When GeTe (R3m) is measured, the formation enthalpy is -7.8 kcal/mol (298 K). germanium(II) telluride (space group P6_3mc, no. 186) was studied in PET-OMat-S (machine-learned potential) (remark: doubtful: it includes the strain energy of another functional's geometry), where its ΔE_f equals 0.02 eV atom⁻¹.

HfZr2TiSi4 (space group Pmm2, no. 25) was studied in TPSS (remark: doubtful: it includes the strain energy of another functional's geometry), where its ΔE_f equals -0.57 eV atom⁻¹.

Within r²SCAN, AlTaScAs (space group Pmmn, no. 59) is found to have a ΔE_f of -0.42 eV atom⁻¹.

GeSi3O8 (space group Pmmm, no. 47) was studied in LDA (remark: doubtful: it includes the strain energy of another functional's geometry), where its ΔE_f equals -2.85 eV atom⁻¹.

GaInP2 (space group P3m1, no. 156) was studied in PBE+D3 (remark: doubtful: it includes the strain energy of another functional's geometry), where its ΔE_f equals -0.30 eV atom⁻¹.

FeRu (space group Cmmm, no. 65) was studied in LDA, where its ΔE_f equals 0.35 eV atom⁻¹.

Within PET-OMAD-S (machine-learned potential), GeBiGa3Te7 (space group P3m1, no. 156) (remark: doubtful: it includes the strain energy of another functional's geometry) is found to have a ΔE_f of -0.16 eV atom⁻¹.

VSnGe2 (space group Pmm2, no. 25) was studied in PBE, where its ΔE_f equals 0.47 eV atom⁻¹.